Simulation summary

Q: What does r2SCAN on r2SCAN+rVV10 geometries give for a surface W atom (bonded to H and 10 W, and to C and Hf of the adsorbate; 0.1 Å above the adsorbate-free surface's top heavy atom; one of 3 alike) beside reacted HfCp2Me2 (split into C10H10Hf (on W) and 2 × CH3 (on W)) on clean W(110) (at a coverage of 0.88/nm²) (remark: other products may be lower)?
A: The Q_Bader of W (ground state) is -0.01 e, the Bader charge on W in the core-hole state, including the charge of the hole is -0.60 e and the difference between the highest and lowest initial-state W 4f7/2 shifts of like atoms is 0.24 eV.